Relaxed structures from a DFT study of an Al vacancy near the interface of pseudomorphic Al0.25Ga0.75N on GaN(0001)

They can include metastable forms and reference structures, such as a clean host or a free molecule. Learned potentials proposed many of the starting structures, and made any amorphous part.

A periodic cell (Al19Ga140N160, net moment 1 μB), relaxed in HSE06:
319
Lattice="12.7344 0 0 0 11.0283 0 0 0 25.7721" pbc="T T T"
N -0.001 1.844 0.714
N 3.175 1.841 0.671
N 6.366 1.842 0.713
N 9.557 1.841 0.671
N 1.588 4.599 0.714
N 4.774 4.583 0.72
N 7.958 4.583 0.72
N 11.144 4.6 0.714
N -0.001 7.358 0.669
N 3.173 7.362 0.717
N 9.559 7.363 0.717
N 1.592 10.11 0.715
N 4.763 10.12 0.718
N 7.97 10.121 0.718
N 11.141 10.111 0.715
N 6.366 7.352 0.963
Ga 1.592 0.922 1.339
Ga 4.765 0.929 1.335
Ga 7.968 0.929 1.335
Ga 11.14 0.923 1.339
Ga 3.17 3.664 1.343
Ga 9.561 3.664 1.343
Ga 12.733 3.678 1.35
Ga 1.576 6.438 1.342
Ga 4.728 6.409 1.349
Ga 8.005 6.41 1.349
Ga 11.156 6.439 1.341
Ga -0.001 9.19 1.339
Ga 6.367 9.245 1.333
Ga 6.366 3.669 1.363
Ga 3.184 9.202 1.357
Ga 9.548 9.202 1.357
N 1.591 0.922 3.297
N 4.771 0.926 3.297
N 7.961 0.926 3.297
N 11.141 0.922 3.297
N -0.001 3.679 3.303
N 3.18 3.675 3.298
N 6.366 3.678 3.311
N 9.552 3.676 3.298
N 1.587 6.437 3.297
N 4.765 6.429 3.307
N 7.967 6.43 3.307
N 11.145 6.437 3.297
N -0.001 9.19 3.297
N 3.181 9.193 3.309
N 6.366 9.203 3.305
N 9.551 9.193 3.309
Ga -0.001 1.84 3.934
Ga 3.181 1.839 3.938
Ga 6.366 1.836 3.936
Ga 9.552 1.839 3.938
Ga 1.59 4.598 3.936
Ga 4.771 4.591 3.942
Ga 7.961 4.591 3.942
Ga 11.142 4.598 3.935
Ga -0.001 7.356 3.939
Ga 3.176 7.356 3.941
Ga 6.366 7.357 3.926
Ga 9.556 7.357 3.941
Ga 1.588 10.113 3.936
Ga 4.772 10.117 3.937
Ga 7.96 10.117 3.937
Ga 11.144 10.113 3.936
N -0.001 1.84 5.89
N 3.182 1.84 5.893
N 6.366 1.839 5.891
N 9.55 1.84 5.893
N 1.591 4.597 5.891
N 4.774 4.595 5.894
N 7.959 4.595 5.894
N 11.142 4.597 5.891
N -0.001 7.354 5.893
N 3.181 7.354 5.894
N 6.366 7.354 5.885
N 9.551 7.354 5.894
N 1.59 10.112 5.891
N 4.773 10.112 5.892
N 7.959 10.112 5.892
N 11.143 10.112 5.891
Ga 1.59 0.921 6.527
Ga 4.774 0.921 6.528
Ga 7.958 0.921 6.528
Ga 11.142 0.921 6.527
Ga -0.001 3.678 6.527
Ga 3.181 3.677 6.529
Ga 6.366 3.676 6.529
Ga 9.551 3.678 6.529
Ga 1.59 6.434 6.529
Ga 4.775 6.435 6.525
Ga 7.957 6.435 6.525
Ga 11.142 6.434 6.529
Ga -0.001 9.193 6.528
Ga 3.182 9.193 6.528
Ga 6.366 9.192 6.524
Ga 9.55 9.193 6.528
N 1.59 0.92 8.482
N 4.774 0.92 8.482
N 7.958 0.92 8.482
N 11.142 0.92 8.482
N 3.182 3.677 8.482
N 6.366 3.677 8.485
N 9.55 3.677 8.482
N 12.733 3.677 8.484
N 1.591 6.434 8.482
N 4.774 6.434 8.48
N 7.958 6.434 8.48
N 11.141 6.434 8.482
N -0.001 9.191 8.482
N 3.182 9.191 8.484
N 6.366 9.191 8.479
N 9.55 9.191 8.484
Ga -0.001 1.838 9.119
Ga 3.182 1.839 9.117
Ga 6.366 1.838 9.119
Ga 9.55 1.839 9.117
Ga 1.591 4.597 9.12
Ga 4.773 4.597 9.118
Ga 7.959 4.597 9.118
Ga 11.141 4.597 9.12
Ga -0.001 7.353 9.117
Ga 3.183 7.352 9.118
Ga 6.366 7.353 9.115
Ga 9.549 7.352 9.118
Ga 1.589 10.111 9.119
Ga 4.776 10.111 9.118
Ga 7.956 10.111 9.118
Ga 11.143 10.111 9.119
N -0.001 1.836 11.074
N 3.182 1.839 11.069
N 6.366 1.836 11.074
N 9.55 1.839 11.069
N 1.593 4.597 11.075
N 4.772 4.597 11.074
N 7.96 4.597 11.074
N 11.139 4.597 11.075
N 3.183 7.35 11.074
N 9.55 7.35 11.074
N -0.001 7.353 11.069
N 6.366 7.352 11.068
N 1.588 10.111 11.074
N 4.777 10.111 11.073
N 7.955 10.111 11.073
N 11.144 10.111 11.074
Ga 1.592 0.921 11.712
Ga 4.772 0.92 11.712
Ga 7.96 0.92 11.712
Ga 11.139 0.921 11.712
Ga 3.183 3.674 11.712
Ga 6.366 3.677 11.701
Ga 9.549 3.674 11.712
Ga 12.733 3.676 11.701
Ga 1.589 6.435 11.712
Ga 4.776 6.435 11.712
Ga 7.956 6.435 11.712
Ga 11.143 6.435 11.712
Ga -0.001 9.188 11.712
Ga 3.183 9.191 11.7
Ga 6.366 9.188 11.712
Ga 9.549 9.191 11.7
N 6.366 3.676 13.648
N 12.733 3.676 13.648
N 3.182 9.19 13.647
N 9.55 9.19 13.647
N 1.62 0.937 13.671
N 4.744 0.936 13.67
N 7.988 0.936 13.67
N 11.111 0.936 13.671
N 3.182 3.641 13.671
N 9.549 3.641 13.671
N 1.56 6.45 13.671
N 4.804 6.45 13.671
N 7.928 6.45 13.671
N 11.171 6.45 13.671
N 6.366 9.155 13.67
N 12.733 9.155 13.671
Ga -0.001 1.84 14.289
Al 3.183 1.837 14.274
Ga 6.366 1.839 14.287
Al 9.55 1.837 14.274
Ga 1.589 4.594 14.288
Ga 4.776 4.594 14.288
Ga 7.956 4.594 14.288
Ga 11.143 4.594 14.288
Al -0.001 7.352 14.273
Ga 3.183 7.354 14.288
Al 6.366 7.352 14.274
Ga 9.549 7.354 14.288
Ga 1.592 10.108 14.287
Ga 4.773 10.108 14.287
Ga 7.959 10.108 14.287
Ga 11.14 10.108 14.287
N 3.182 1.836 16.167
N 9.55 1.836 16.168
N -0.001 1.873 16.244
N 6.366 1.87 16.241
N 1.56 4.576 16.242
N 4.804 4.577 16.244
N 7.928 4.576 16.244
N 11.172 4.577 16.242
N -0.001 7.352 16.167
N 3.182 7.386 16.243
N 6.366 7.351 16.168
N 9.55 7.386 16.243
N 1.62 10.092 16.242
N 4.744 10.091 16.241
N 7.988 10.091 16.241
N 11.112 10.092 16.242
Ga 1.598 0.922 16.848
Ga 4.767 0.922 16.848
Ga 7.965 0.922 16.848
Ga 11.134 0.922 16.848
Ga 3.181 3.665 16.845
Al 6.366 3.672 16.839
Ga 9.551 3.666 16.845
Al 12.733 3.675 16.844
Ga 1.582 6.436 16.844
Ga 4.782 6.437 16.846
Ga 7.95 6.437 16.846
Ga 11.149 6.436 16.845
Al 3.182 9.191 16.84
Ga 6.366 9.182 16.846
Al 9.55 9.191 16.84
Ga 12.733 9.182 16.847
N 6.366 3.669 18.729
N 12.733 3.676 18.736
N 3.181 9.192 18.729
N 9.551 9.192 18.729
N 1.622 0.937 18.803
N 4.742 0.935 18.802
N 7.99 0.936 18.802
N 11.11 0.937 18.804
N 3.179 3.635 18.801
N 9.552 3.635 18.801
N 1.555 6.449 18.8
N 11.176 6.45 18.8
N 4.806 6.45 18.805
N 7.926 6.45 18.805
N 6.366 9.152 18.799
N 12.733 9.152 18.803
Al 3.183 1.834 19.407
Ga 6.366 1.839 19.411
Al 9.549 1.834 19.407
Ga 12.733 1.845 19.409
Ga 1.584 4.59 19.407
Ga 4.781 4.582 19.396
Ga 7.95 4.583 19.397
Ga 11.148 4.59 19.408
Ga 3.176 7.364 19.396
Al 6.366 7.356 19.403
Ga 9.555 7.364 19.397
Al 12.733 7.352 19.405
Ga 1.597 10.105 19.408
Ga 4.768 10.103 19.413
Ga 7.963 10.103 19.413
Ga 11.134 10.105 19.408
N 3.182 1.835 21.296
N 9.55 1.836 21.296
N 6.366 7.352 21.3
N 12.733 7.354 21.295
N -0.001 1.878 21.367
N 6.366 1.867 21.369
N 1.559 4.578 21.367
N 4.808 4.564 21.352
N 7.923 4.565 21.353
N 11.172 4.578 21.367
N 3.175 7.395 21.351
N 9.556 7.395 21.351
N 1.621 10.091 21.366
N 4.737 10.086 21.358
N 7.996 10.086 21.358
N 11.112 10.092 21.366
Ga 4.783 6.438 21.911
Ga 7.948 6.439 21.915
Ga 1.597 0.923 21.968
Ga 4.766 0.911 21.978
Ga 7.966 0.912 21.978
Ga 11.134 0.924 21.968
Ga 3.182 3.662 21.965
Al 6.366 3.667 21.963
Ga 9.549 3.663 21.966
Al 12.733 3.678 21.971
Ga 1.583 6.44 21.965
Ga 11.148 6.441 21.966
Al 3.184 9.194 21.968
Ga 6.367 9.181 22.029
Al 9.548 9.194 21.969
Ga 12.733 9.184 21.97
N 4.539 6.292 23.829
N 8.183 6.299 23.832
N 1.616 0.94 23.927
N 11.115 0.941 23.927
N 4.722 0.955 23.932
N 8.011 0.957 23.932
N 3.163 3.622 23.927
N 9.567 3.625 23.927
N 6.366 3.664 23.866
N 12.733 3.68 23.866
N 1.539 6.455 23.926
N 11.191 6.457 23.926
N -0.001 9.155 23.93
N 3.175 9.2 23.866
N 9.558 9.202 23.866
N 6.368 9.27 23.91
Ga -0.001 1.847 24.53
Al 3.172 1.828 24.541
Ga 6.366 1.814 24.523
Al 9.56 1.83 24.541
Ga 1.582 4.597 24.529
Ga 11.148 4.598 24.529
Ga 3.134 7.4 24.548
Ga 9.594 7.4 24.547
Al 12.732 7.362 24.54
Ga 1.593 10.115 24.53
Ga 4.798 10.091 24.524
Ga 7.937 10.094 24.523
Ga 11.139 10.115 24.53
Ga 4.776 4.519 24.552
Ga 7.954 4.525 24.552

A periodic cell (Al19Ga140N160, charge -1, net moment 2 μB), relaxed in HSE06:
319
Lattice="12.7344 0 0 0 11.0283 0 0 0 25.7721" pbc="T T T"
N -0.001 1.841 0.719
N 3.179 1.835 0.678
N 6.366 1.84 0.721
N 9.554 1.84 0.677
N 1.588 4.595 0.714
N 4.775 4.588 0.717
N 7.959 4.587 0.728
N 11.145 4.596 0.72
N -0.001 7.353 0.679
N 3.179 7.356 0.717
N 9.564 7.36 0.733
N 1.592 10.106 0.721
N 4.768 10.113 0.728
N 7.972 10.12 0.732
N 11.141 10.109 0.722
N 6.39 7.366 0.836
Ga 1.597 0.919 1.341
Ga 4.769 0.922 1.344
Ga 7.962 0.928 1.348
Ga 11.138 0.923 1.343
Ga 0.004 3.679 1.349
Ga 3.189 3.678 1.333
Ga 9.551 3.675 1.346
Ga 1.598 6.438 1.334
Ga 11.151 6.436 1.349
Ga 4.821 6.459 1.291
Ga 7.93 6.454 1.332
Ga 0.001 9.183 1.343
Ga 6.37 9.156 1.331
Ga 6.357 3.684 1.354
Ga 3.186 9.178 1.355
Ga 9.549 9.191 1.369
N 1.592 0.919 3.302
N 4.771 0.926 3.304
N 7.964 0.927 3.306
N 11.142 0.92 3.303
N 0 3.676 3.307
N 3.18 3.672 3.299
N 6.368 3.676 3.312
N 9.556 3.672 3.304
N 1.588 6.435 3.299
N 4.763 6.426 3.305
N 7.982 6.422 3.323
N 11.15 6.435 3.307
N 0 9.189 3.303
N 3.183 9.192 3.313
N 6.369 9.216 3.323
N 9.553 9.192 3.32
Ga 0.001 1.838 3.932
Ga 3.182 1.842 3.934
Ga 6.366 1.841 3.934
Ga 9.553 1.84 3.939
Ga 1.595 4.598 3.928
Ga 4.772 4.603 3.926
Ga 7.962 4.597 3.936
Ga 11.143 4.596 3.934
Ga 3.19 7.346 3.927
Ga 9.552 7.348 3.94
Ga 0.004 7.352 3.937
Ga 6.368 7.353 3.886
Ga 1.593 10.108 3.933
Ga 4.778 10.113 3.936
Ga 7.955 10.115 3.94
Ga 11.145 10.11 3.937
N 0 1.839 5.893
N 3.182 1.839 5.895
N 6.367 1.837 5.896
N 9.553 1.839 5.898
N 1.592 4.596 5.891
N 4.775 4.592 5.894
N 7.96 4.591 5.9
N 11.143 4.596 5.895
N 0.001 7.353 5.897
N 3.181 7.354 5.894
N 6.368 7.353 5.878
N 9.556 7.355 5.902
N 1.59 10.111 5.894
N 4.772 10.113 5.899
N 7.963 10.113 5.902
N 11.145 10.111 5.897
Ga 1.592 0.919 6.523
Ga 4.774 0.919 6.525
Ga 7.959 0.92 6.527
Ga 11.144 0.92 6.526
Ga 0.001 3.678 6.523
Ga 3.184 3.678 6.522
Ga 6.366 3.676 6.523
Ga 9.551 3.678 6.526
Ga 1.594 6.434 6.523
Ga 4.78 6.436 6.51
Ga 7.955 6.436 6.513
Ga 11.144 6.434 6.526
Ga 0.001 9.191 6.525
Ga 3.183 9.19 6.523
Ga 6.367 9.186 6.512
Ga 9.552 9.192 6.527
N 1.591 0.919 8.483
N 4.774 0.92 8.484
N 7.958 0.92 8.486
N 11.143 0.919 8.484
N -0.001 3.676 8.485
N 3.182 3.676 8.482
N 6.366 3.676 8.486
N 9.551 3.676 8.485
N 1.591 6.433 8.483
N 4.775 6.434 8.476
N 7.959 6.434 8.479
N 11.143 6.433 8.485
N -0.001 9.191 8.484
N 3.182 9.191 8.486
N 6.367 9.191 8.478
N 9.551 9.191 8.489
Ga 0 1.837 9.116
Ga 3.183 1.839 9.112
Ga 6.366 1.838 9.116
Ga 9.55 1.838 9.114
Ga 1.593 4.596 9.115
Ga 4.773 4.598 9.111
Ga 7.959 4.598 9.112
Ga 11.142 4.596 9.116
Ga 0 7.352 9.113
Ga 3.185 7.35 9.111
Ga 6.366 7.352 9.107
Ga 9.549 7.35 9.113
Ga 1.591 10.11 9.115
Ga 4.777 10.109 9.111
Ga 7.956 10.109 9.113
Ga 11.143 10.11 9.117
N 3.182 1.838 11.068
N 6.366 1.835 11.075
N 9.55 1.838 11.07
N 12.733 1.835 11.074
N 1.593 4.596 11.073
N 4.771 4.597 11.072
N 7.96 4.596 11.072
N 11.139 4.596 11.075
N 3.182 7.349 11.072
N 9.55 7.349 11.073
N -0.001 7.352 11.069
N 6.366 7.352 11.066
N 1.588 10.111 11.074
N 4.777 10.11 11.072
N 7.955 10.11 11.073
N 11.144 10.111 11.075
Ga 1.592 0.92 11.71
Ga 4.772 0.919 11.708
Ga 7.96 0.919 11.709
Ga 11.14 0.92 11.711
Ga -0.001 3.676 11.699
Ga 3.182 3.674 11.708
Ga 6.366 3.677 11.696
Ga 9.549 3.674 11.71
Ga 1.589 6.434 11.709
Ga 4.776 6.434 11.707
Ga 7.955 6.434 11.708
Ga 11.143 6.434 11.709
Ga -0.001 9.188 11.71
Ga 3.183 9.19 11.696
Ga 6.365 9.187 11.707
Ga 9.549 9.19 11.697
N 6.365 3.676 13.644
N 12.732 3.675 13.646
N 3.181 9.19 13.644
N 9.549 9.19 13.646
N 1.619 0.936 13.67
N 4.742 0.935 13.668
N 7.988 0.935 13.669
N 11.111 0.936 13.671
N 3.181 3.641 13.668
N 9.549 3.641 13.67
N 1.559 6.449 13.668
N 4.803 6.45 13.668
N 7.927 6.45 13.669
N 11.171 6.45 13.67
N 6.365 9.155 13.668
N 12.732 9.155 13.669
Al 3.181 1.837 14.272
Ga 6.365 1.839 14.284
Al 9.549 1.837 14.273
Ga 12.732 1.84 14.289
Ga 1.588 4.593 14.287
Ga 4.774 4.593 14.285
Ga 7.955 4.594 14.286
Ga 11.142 4.593 14.287
Ga 3.181 7.353 14.285
Al 6.365 7.351 14.271
Ga 9.549 7.353 14.287
Al 12.732 7.352 14.272
Ga 1.591 10.108 14.286
Ga 4.771 10.108 14.285
Ga 7.958 10.107 14.286
Ga 11.139 10.108 14.287
N 3.18 1.837 16.164
N 9.549 1.837 16.166
N 6.364 1.871 16.237
N 12.732 1.873 16.243
N 1.558 4.576 16.239
N 4.802 4.575 16.237
N 7.927 4.576 16.24
N 11.171 4.576 16.241
N 3.18 7.386 16.237
N 6.364 7.351 16.164
N 9.548 7.386 16.241
N 12.731 7.352 16.165
N 1.617 10.092 16.239
N 4.742 10.091 16.239
N 7.986 10.091 16.241
N 11.11 10.091 16.241
Ga 1.596 0.922 16.85
Ga 4.764 0.923 16.846
Ga 7.963 0.923 16.846
Ga 3.179 3.666 16.847
Al 6.363 3.673 16.838
Ga 9.549 3.666 16.847
Al 12.732 3.676 16.847
Ga 1.581 6.435 16.847
Ga 4.778 6.435 16.845
Ga 7.948 6.436 16.847
Ga 11.149 6.436 16.847
Al 3.179 9.189 16.838
Ga 6.363 9.18 16.846
Al 9.549 9.19 16.84
Ga 12.732 9.181 16.849
Ga 11.133 0.922 16.85
N 6.364 3.669 18.723
N 12.731 3.676 18.736
N 3.176 9.191 18.723
N 9.55 9.191 18.727
N 1.62 0.937 18.803
N 4.738 0.939 18.797
N 7.989 0.938 18.799
N 11.108 0.936 18.804
N 3.176 3.636 18.796
N 9.551 3.636 18.8
N 1.553 6.449 18.796
N 4.802 6.449 18.794
N 7.923 6.449 18.801
N 11.173 6.45 18.8
N 6.362 9.151 18.8
N 12.73 9.151 18.802
Al 3.179 1.839 19.412
Ga 6.362 1.844 19.413
Al 9.548 1.836 19.411
Ga 12.732 1.846 19.415
Ga 1.584 4.592 19.417
Ga 4.778 4.586 19.409
Ga 7.947 4.582 19.401
Ga 11.147 4.59 19.415
Al 6.357 7.347 19.404
Al 12.733 7.35 19.412
Ga 3.177 7.36 19.408
Ga 9.551 7.361 19.403
Ga 1.596 10.104 19.413
Ga 4.757 10.106 19.401
Ga 7.966 10.106 19.402
Ga 11.134 10.104 19.413
N 3.178 1.835 21.296
N 9.548 1.836 21.298
N 4.809 4.558 21.343
N 6.357 7.346 21.294
N 3.17 7.399 21.342
N 12.729 7.351 21.296
N 4.73 10.089 21.349
N 6.364 1.865 21.368
N 12.731 1.877 21.37
N 1.558 4.577 21.368
N 7.92 4.564 21.35
N 11.169 4.577 21.37
N 9.55 7.393 21.352
N 1.616 10.092 21.367
N 7.994 10.089 21.352
N 11.107 10.091 21.369
Ga 7.935 6.436 21.925
Ga 6.357 9.169 21.924
Ga 1.597 0.923 21.98
Ga 4.759 0.918 21.977
Ga 7.963 0.919 21.978
Ga 11.132 0.924 21.977
Al 0 3.68 21.98
Ga 3.188 3.67 21.987
Al 6.357 3.672 21.974
Ga 9.544 3.667 21.978
Ga 1.59 6.442 21.987
Ga 4.761 6.424 22.014
Ga 11.146 6.441 21.978
Al 3.177 9.183 21.973
Al 9.546 9.188 21.972
Ga 12.732 9.177 21.976
N 8.185 6.301 23.832
N 6.367 9.457 23.831
N 1.614 0.927 23.934
N 4.724 0.945 23.932
N 11.109 0.937 23.933
N 8.001 0.955 23.933
N 3.161 3.605 23.933
N 9.559 3.625 23.932
N 6.359 3.663 23.865
N 12.728 3.675 23.871
N 4.652 6.359 23.862
N 1.523 6.456 23.932
N 11.183 6.455 23.933
N 12.726 9.149 23.932
N 3.168 9.187 23.865
N 9.554 9.195 23.87
Ga 0.001 1.846 24.536
Al 3.168 1.836 24.549
Ga 6.354 1.84 24.538
Ga 1.594 4.6 24.526
Ga 4.769 4.625 24.526
Ga 11.146 4.595 24.537
Ga 3.212 7.331 24.527
Ga 1.59 10.096 24.538
Ga 11.146 10.111 24.541
Al 9.559 1.839 24.55
Ga 7.934 4.538 24.564
Al 0.001 7.351 24.55
Ga 9.588 7.387 24.574
Ga 4.713 10.115 24.566
Ga 8.008 10.133 24.573

A periodic cell (Al19Ga140N160, charge -2, net moment 1 μB), relaxed in HSE06:
319
Lattice="12.7344 0 0 0 11.0283 0 0 0 25.7721" pbc="T T T"
N -0.001 1.841 0.723
N 3.174 1.833 0.684
N 6.366 1.838 0.72
N 9.559 1.842 0.683
N 1.586 4.595 0.72
N 4.77 4.577 0.724
N 7.96 4.581 0.731
N 11.144 4.598 0.724
N 3.177 7.354 0.722
N 9.56 7.359 0.733
N 12.731 7.354 0.682
N 1.592 10.105 0.724
N 4.769 10.111 0.722
N 7.971 10.12 0.725
N 11.142 10.11 0.725
N 6.383 7.341 0.911
Ga 1.597 0.916 1.338
Ga 4.77 0.911 1.329
Ga 7.961 0.919 1.333
Ga 11.138 0.921 1.34
Ga 0.002 3.68 1.348
Ga 3.185 3.671 1.333
Ga 9.55 3.672 1.344
Ga 1.597 6.44 1.331
Ga 4.811 6.447 1.297
Ga 7.934 6.445 1.337
Ga 11.147 6.44 1.345
Ga 0.001 9.185 1.339
Ga 3.197 9.181 1.342
Ga 6.37 9.151 1.298
Ga 6.356 3.677 1.35
Ga 9.539 9.195 1.356
N 1.589 0.917 3.305
N 4.769 0.924 3.302
N 7.965 0.926 3.304
N 11.143 0.918 3.305
N -0.001 3.675 3.31
N 3.176 3.668 3.304
N 6.367 3.674 3.316
N 9.557 3.669 3.308
N 1.584 6.433 3.302
N 4.751 6.417 3.32
N 7.99 6.414 3.336
N 11.15 6.434 3.309
N -0.001 9.188 3.305
N 3.182 9.19 3.312
N 6.368 9.218 3.321
N 9.553 9.19 3.318
Ga 0.001 1.836 3.929
Ga 3.183 1.837 3.929
Ga 6.365 1.836 3.925
Ga 9.551 1.836 3.933
Ga 1.594 4.597 3.925
Ga 4.77 4.597 3.927
Ga 7.962 4.592 3.936
Ga 11.142 4.596 3.931
Ga 3.186 7.346 3.925
Ga 9.553 7.348 3.938
Ga 0.003 7.351 3.933
Ga 6.366 7.351 3.856
Ga 1.595 10.105 3.927
Ga 4.78 10.11 3.925
Ga 7.952 10.112 3.929
Ga 11.143 10.107 3.931
N 0 1.838 5.894
N 3.181 1.837 5.896
N 6.367 1.834 5.895
N 9.553 1.837 5.898
N 1.591 4.595 5.894
N 4.774 4.588 5.899
N 7.96 4.587 5.904
N 11.143 4.595 5.897
N 0 7.352 5.898
N 3.178 7.353 5.898
N 6.367 7.351 5.87
N 9.557 7.354 5.905
N 1.589 10.109 5.894
N 4.77 10.111 5.898
N 7.964 10.112 5.9
N 11.145 10.11 5.896
Ga 1.591 0.918 6.519
Ga 4.775 0.917 6.519
Ga 7.958 0.918 6.521
Ga 11.143 0.918 6.521
Ga 0 3.676 6.52
Ga 3.183 3.676 6.519
Ga 6.365 3.672 6.52
Ga 9.551 3.675 6.524
Ga 1.593 6.433 6.52
Ga 4.781 6.435 6.5
Ga 7.952 6.436 6.503
Ga 11.143 6.433 6.524
Ga 0 9.19 6.521
Ga 3.183 9.189 6.518
Ga 6.366 9.182 6.501
Ga 9.551 9.191 6.523
N 1.59 0.918 8.482
N 4.774 0.919 8.482
N 7.958 0.92 8.484
N 11.143 0.918 8.483
N -0.001 3.675 8.485
N 3.181 3.675 8.482
N 6.366 3.674 8.486
N 9.552 3.675 8.485
N 1.59 6.431 8.483
N 4.775 6.433 8.473
N 7.958 6.433 8.475
N 11.143 6.431 8.486
N -0.001 9.19 8.483
N 3.181 9.19 8.485
N 6.366 9.189 8.473
N 9.551 9.191 8.488
Ga 0 1.836 9.113
Ga 3.183 1.837 9.109
Ga 6.366 1.836 9.112
Ga 9.55 1.837 9.111
Ga 1.592 4.595 9.113
Ga 4.773 4.598 9.107
Ga 7.959 4.597 9.108
Ga 11.141 4.595 9.114
Ga 3.185 7.349 9.107
Ga 9.548 7.349 9.109
Ga 0 7.352 9.111
Ga 6.366 7.352 9.101
Ga 1.59 10.109 9.113
Ga 4.777 10.108 9.106
Ga 7.955 10.108 9.108
Ga 11.143 10.109 9.114
N -0.001 1.835 11.072
N 3.182 1.838 11.066
N 6.366 1.835 11.072
N 9.55 1.838 11.068
N 1.592 4.596 11.072
N 4.771 4.596 11.069
N 7.961 4.596 11.07
N 11.14 4.596 11.074
N 3.182 7.349 11.069
N 9.55 7.349 11.07
N -0.001 7.352 11.068
N 6.366 7.352 11.061
N 1.588 10.111 11.072
N 4.777 10.11 11.068
N 7.955 10.11 11.069
N 11.144 10.111 11.073
Ga 1.592 0.92 11.709
Ga 4.772 0.919 11.706
Ga 7.96 0.919 11.707
Ga 11.14 0.92 11.71
Ga -0.001 3.676 11.698
Ga 3.183 3.674 11.707
Ga 6.366 3.677 11.694
Ga 9.549 3.674 11.708
Ga 1.589 6.434 11.707
Ga 4.777 6.434 11.704
Ga 7.955 6.434 11.705
Ga 11.143 6.434 11.708
Ga -0.001 9.188 11.709
Ga 3.183 9.19 11.694
Ga 6.366 9.187 11.704
Ga 9.549 9.19 11.695
N 6.365 3.676 13.641
N 12.732 3.676 13.644
N 3.181 9.19 13.64
N 9.549 9.19 13.642
N 1.619 0.937 13.667
N 4.743 0.936 13.664
N 7.988 0.936 13.665
N 11.111 0.937 13.668
N 3.181 3.641 13.666
N 9.549 3.641 13.667
N 1.559 6.45 13.666
N 4.804 6.45 13.663
N 7.927 6.45 13.665
N 11.171 6.45 13.667
N 6.365 9.155 13.663
N 12.732 9.155 13.667
Al 3.182 1.838 14.272
Ga 6.365 1.84 14.284
Al 9.549 1.838 14.274
Ga 12.733 1.84 14.291
Ga 1.588 4.594 14.288
Ga 4.775 4.594 14.286
Ga 7.955 4.594 14.287
Ga 11.143 4.594 14.289
Ga 3.182 7.354 14.285
Al 6.365 7.352 14.27
Ga 9.548 7.354 14.287
Al 12.733 7.352 14.273
Ga 1.591 10.109 14.287
Ga 4.772 10.108 14.285
Ga 7.958 10.108 14.286
Ga 11.139 10.108 14.288
N 3.18 1.838 16.161
N 9.55 1.838 16.163
N 6.365 1.872 16.233
N 12.732 1.874 16.242
N 1.558 4.577 16.238
N 4.803 4.577 16.235
N 7.927 4.578 16.237
N 11.172 4.578 16.24
N 3.18 7.387 16.234
N 6.365 7.352 16.159
N 9.549 7.387 16.238
N 12.732 7.353 16.163
N 1.618 10.093 16.236
N 4.742 10.092 16.233
N 7.987 10.092 16.235
N 11.111 10.093 16.238
Al 6.364 3.674 16.842
Ga 4.78 6.438 16.85
Al 3.181 9.191 16.841
Ga 6.364 9.182 16.849
Al 9.549 9.191 16.842
Ga 1.598 0.924 16.854
Ga 4.766 0.924 16.85
Ga 7.963 0.924 16.851
Ga 11.133 0.924 16.855
Ga 3.181 3.667 16.852
Ga 9.549 3.667 16.852
Al 12.733 3.677 16.851
Ga 1.582 6.437 16.852
Ga 7.947 6.438 16.852
Ga 11.149 6.438 16.852
Ga 12.733 9.182 16.853
N 6.365 3.671 18.722
N 12.732 3.678 18.736
N 3.177 9.193 18.719
N 9.552 9.192 18.723
N 1.621 0.938 18.802
N 4.74 0.941 18.794
N 7.989 0.941 18.795
N 11.108 0.939 18.803
N 3.177 3.638 18.796
N 9.551 3.638 18.8
N 1.554 6.451 18.796
N 4.803 6.451 18.792
N 7.922 6.452 18.799
N 11.174 6.452 18.799
N 6.364 9.154 18.791
N 12.732 9.153 18.801
Ga -0.001 1.848 19.422
Al 3.183 1.839 19.419
Ga 6.363 1.844 19.423
Al 9.546 1.838 19.417
Ga 1.586 4.594 19.424
Ga 4.781 4.589 19.416
Ga 7.945 4.586 19.41
Ga 11.147 4.593 19.422
Al 0 7.352 19.418
Ga 3.18 7.364 19.416
Al 6.357 7.356 19.418
Ga 9.549 7.365 19.41
Ga 1.6 10.104 19.42
Ga 4.762 10.105 19.416
Ga 7.964 10.105 19.416
Ga 11.132 10.105 19.42
N 3.179 1.837 21.297
N 9.55 1.841 21.298
N 4.81 4.558 21.344
N 3.17 7.401 21.343
N 6.356 7.356 21.292
N 12.73 7.354 21.298
N 4.725 10.092 21.343
N 8.006 10.094 21.343
N 6.365 1.865 21.369
N 12.732 1.881 21.371
N 1.559 4.58 21.371
N 7.92 4.568 21.353
N 11.17 4.582 21.372
N 9.551 7.397 21.353
N 1.616 10.094 21.368
N 11.111 10.094 21.369
Ga 7.924 6.449 21.932
Ga 1.602 0.925 21.984
Ga 4.762 0.908 21.995
Ga 7.963 0.911 21.994
Ga 11.131 0.928 21.981
Al 0 3.683 21.985
Ga 3.191 3.67 21.995
Al 6.357 3.67 21.98
Ga 9.541 3.669 21.984
Ga 1.594 6.447 21.995
Ga 4.774 6.434 22.025
Ga 11.144 6.447 21.984
Ga -0.001 9.181 21.984
Al 3.186 9.187 21.98
Ga 6.362 9.187 22.025
Al 9.543 9.196 21.978
N 8.192 6.296 23.832
N 1.61 0.927 23.937
N 11.114 0.944 23.935
N 4.711 0.96 23.938
N 8.019 0.98 23.938
N 3.146 3.598 23.938
N 9.564 3.635 23.937
N 6.357 3.663 23.869
N 12.726 3.68 23.875
N 4.622 6.327 23.862
N 1.517 6.46 23.937
N 11.18 6.463 23.937
N 3.175 9.19 23.867
N 9.558 9.206 23.869
N 12.727 9.156 23.937
N 6.38 9.37 23.863
Ga 0.002 1.848 24.536
Ga 6.355 1.825 24.526
Ga 1.594 4.606 24.526
Ga 4.76 4.609 24.528
Ga 11.145 4.605 24.537
Ga 3.221 7.34 24.525
Ga 1.606 10.094 24.536
Ga 4.802 10.08 24.524
Ga 7.933 10.111 24.53
Ga 11.136 10.115 24.539
Al 3.168 1.83 24.55
Al 9.559 1.844 24.551
Ga 7.93 4.537 24.565
Ga 9.576 7.403 24.568
Al 12.733 7.358 24.551
